With DFT-r2SCAN, we obtain for LiNbO3-type ZnPbO3 (for T = 600 K) a frequency below which heat is carried (50%) of 48 cm-1 and a frequency below which heat is carried (90%) of 183 cm-1.